First-principles data

r²SCAN+rVV10//rev-vdW-DF2 gives the conversion of adsorbed Al(C2H5)3 and adsorbed CoCl2 into adsorbed Al(C2H5)3Cl and adsorbed CoCl on Al/Co-terminated CoAl(110) (remark: the same calculation in rev-vdW-DF2 missed its lab check; the energy of spin polarization is rev-vdW-DF2's; may be too high, as its change with spin is borrowed; only an estimate, as no saddle converged; the slab's lower magnetic state isn't used) an activation energy relative to the separately adsorbed reactants of 0.07 eV. r²SCAN-D4//ωB97X-D3(BJ) predicts that the electron-induced dipolar dissociation of gaseous IrF3 into F⁻ and IrF2⁺ (remark: not checked against measurements) has a minimum energy thermochemically required for the reaction at 0 K of 10.46 eV. r²SCAN+rVV10 gives a C atom (in CH3; bonded to 3 H, and to Si of the surface) of reacted AlMe2Cl (split into CH3AlCl (on O) and CH3 (on Si)) on dehydrated amorphous SiO2 surface exposing strained silicon atoms and bearing 1.4 free OH groups per square nanometer (coverage 0.69 per nm²) (remark: one small patch, and a learned potential made the glass; the surface is metastable, as it has a lower form; other products may be lower) an interatomic distance between bonded C and H atoms of 1.09 Å, an interatomic distance of the C-Si bond (adsorbate to substrate) of 1.84 Å and a z − z(top heavy atom of the adsorbate-free surface) of 0.1 Å. RPBE-D3//r²SCAN+rVV10 gives SiMe2(NMe2)2 adsorbed on bare bixbyite Y2O3(111) (coverage 0.52 per nm², intact) (remark: not checked against measurements) an electronic adsorption energy ΔE_ads, exothermic negative of -1.47 eV. r²SCAN gives an O atom (bonded to 4 Zn; 3.84 Å from the defect) at an O vacancy (charge +2; the missing O was bonded to 4 Zn; nearest metals Zn at 2.3 Å, Zn at 2.7 Å, Zn at 2.8 Å, Zn at 3.4 Å and Zn at 3.7 Å) in amorphous gallium zinc oxide with an atomic Ga:Zn ratio of 1:5 (remark: not checked against measurements; a learned potential made the glass; without the cell's charged background, about 0.2 eV higher per unit of positive charge; with the core hole its sign may differ) an initial-state oxygen 1s core-electron binding energy minus its mean value in the film without defects of 0.18 eV and an initial-state O 1s core-level shift (CLS) from the same atom's binding energy in the pristine structure of -0.29 eV. ωB97M-V//ωB97X-D3(BJ) predicts that Br atom loss from gas-phase SiCl3Br⁻ to give SiCl3⁻ (remark: not checked against measurements) has a D(0 K) of 1.77 eV. RPBE gives adsorbed atomic Pt on the Si-terminated surface of (110)-oriented I4/mmm Pt2Si (ideal cut, lowest-energy termination) (remark: not checked against measurements) an effective formation energy E_f,eff at T = 300 °C, referenced to the stoichiometric bulk of 0.59 eV. transition-state theory on r²SCAN+rVV10 predicts that the reaction Hf(NMe2)4 → Hf(NMe2)3* + NMe2* (Hf(NMe2)4 = tetrakis(dimethylamido)hafnium) at a full inhibitor layer of benzotriazole (bound by benzotriazole → C6H5N3*; 1.9 per nm²) on clean (0001) surface of ruthenium (1.57 nm² cell, gas at 10 Pa) (remark: not checked against measurements; an unconfirmed saddle; with estimated vibrations) has a log10 of the first-order pre-exponential factor for reaction of the adsorbed species in s⁻¹ at 250 °C of 13.1 and a log10 of the first-order rate constant for reaction of the adsorbed species, in s⁻¹, at 250 °C of 6.8. r²SCAN+rVV10 predicts that the reaction B-C + NH3 → B-NH2 + H-C of one molecule with one B-C bond in amorphous SiBCN with 8% H (modelled as Si28B24N54C8H10) (at one 1.55 Å bond picked as typical, with the attacked B bonded to 2 N and 1 C, and the leaving C to 2 B and 2 Si at angles of 99°, 111° and 118° to the bond) (remark: barely checked against measurements; the glass is a bond-switching model; other bonds change too; this glass's gap and easiest reactions may be those of defects; probably about 0.2 eV too low, to judge by coupled cluster on molecules; includes the molecule's move from another atom, where it may react more easily) has a transition-state energy above the molecule's lowest state beside the bond of 2.89 eV. PBE0-D3(BJ)//ωB97X-D3(BJ) gives the gas-phase dissociative ionization e⁻ + CrMe → Cr⁺ + CH3 + 2 e⁻ (remark: not checked against measurements) a minimum energy thermochemically required for the reaction at 0 K of 8.93 eV. r²SCAN+rVV10 gives a surface Ga atom (bonded to 3 O, and to O of the adsorbate; 1.3 Å below the adsorbate-free surface's top heavy atom) beside reacted hexafluoroacetylacetone (enol) (split into C5HF6O2 (on Ga) and H (on O)) on a-InGaZnO4 (6.9 OH/nm²) (coverage 0.86 per nm²) (remark: one small patch, and a learned potential made the glass; the surface is metastable, as it has a lower form; other products may be lower) a length of the shortest gallium–oxygen bond of 1.81 Å, a largest bonded Ga–O distance of 1.86 Å and a Ga–O bond length to the adsorbate of 1.94 Å. HSE predicts that Cl-doped amorphous In-Ga-O (one Cl_O, In:Ga = 2:1) (Fermi level at the conduction band minimum, against ½Cl2 and ½O2) (remark: a learned potential made the glass; not checked against measurements; some sites trap no further electrons) has a site-to-site variation (standard deviation) of ΔHf for the defect with charge +1 of 0.33 eV. RPBE//rev-vdW-DF2 predicts that the reaction AlCpCl2* → AlCpCl* + Cl* on Al-terminated Al3Ta(110) (remark: the top lies below the separated reactants or products) has a reaction barrier measured from the adsorbed reactant of 0.29 eV and an ETS − E(gas-phase reactant) of -0.85 eV. transition-state theory on ωB97M-V//r²SCAN+rVV10 predicts that the reaction O-[C3H9Si]* + Hf(NMe2)4 → O-Hf(NMe2)3* + [C3H9Si]NMe2 (Hf(NMe2)4 = tetrakis(dimethylamido)hafnium) at a full inhibitor layer of (dimethylamino)trimethylsilane (bound by SiMe3(NMe2) + H* → SiC3H9* + C2H7N; 3.0 per nm²) on hydroxylated m-ZrO2(-111) with 4.5 bridging OH/nm² (1.33 nm² cell, gas at 10 Pa) (remark: not checked against measurements; from a constrained structure, not a true saddle; the final products' energy is unknown; with estimated vibrations) has a log10 of the site-normalised net rate (s⁻¹) at 150 °C, parallel reactions not considered of -48.5, a log10 of the site-normalised net rate (s⁻¹) at 250 °C, parallel reactions not considered of -40.8 and a log10 of the site-normalised net rate (s⁻¹) at 350 °C, parallel reactions not considered of -35.5. optB88-vdW//rev-vdW-DF2 gives the loss of one O atom from adsorbed HCO to the Rh(111) surface, leaving CH* and O* (remark: not checked against measurements) an energy of reaction with all species adsorbed separately of -0.36 eV. r²SCAN gives Si replacing Al at the Σ7 (321) symmetric tilt boundary about [-111] in CsCl-type RuAl (substituting for Al 1.5 Å from the boundary plane, one solute atom per 1.00 nm²) (remark: not checked against measurements) an E_seg relative to a substitutional site in bulk RuAl (negative if bound) of 0.11 eV.